DFT results

Experiment gives BN (F-43m) a band gap of 6.2 eV (cubic, indirect). GW (G0W0 from PBE) gives zinc-blende BN a theoretical electronic band gap of 6.05 eV.
PBE+D3(BJ) predicts that trigonal BiVSe$_{4}$ in P3m1, No. 156 has a theoretical electronic band gap of 0.00 eV.